Simulation summary

a freestanding (100)-oriented nonpolar Pbcn Hf0.5Zr0.5O2 thin film with a thickness of 6 cation layers (clean film at a biaxial strain of -3%, Hf planes alternating with Zr planes, indexed to a 4.9 × 5.7 × 5.2 Å bulk cell) was studied in HSE06 on r2SCAN+rVV10 geometries (remark: not checked against measurements; the film left that phase as it relaxed, and what it became depends on the search; the k-mesh can miss a band edge), where its ionisation energy (mean of both faces) equals 8.38 eV, its electron affinity (mean of both faces) equals 3.32 eV and its calculated band gap (counting any surface states) equals 5.07 eV. a freestanding (111)-oriented monoclinic HfO2 (P21/c) thin film with a thickness of 5 cation layers (pristine surface, (2×1) cell) was studied in one-shot HSE06 on r2SCAN+rVV10 orbitals and geometries (remark: not checked against measurements; the k-mesh can miss a band edge), where its ionisation energy (mean of both faces) equals 7.93 eV, its electron affinity (mean of both faces) equals 2.17 eV and its calculated band gap (counting any surface states) equals 5.76 eV. Within one-shot HSE06 on r2SCAN+rVV10 orbitals and geometries, an isolated slab with 8 metal-atom layers built from bulk ferroelectric Pca21 ZrO2 in the (011) orientation (c-axis polarization, 1 NH3 added to each side of the slab, in-plane cell area 38 Å²) (remark: this method missed its lab check; it may have no barrier to the lower form; sensitive to the arrangement of H; only metastable; the k-mesh can miss a band edge) is found to have an ionisation energy (from the bulk band edge, polarization's positive face) of 6.32 eV and an ionisation energy (from the bulk band edge, polarization's negative face) of 8.26 eV.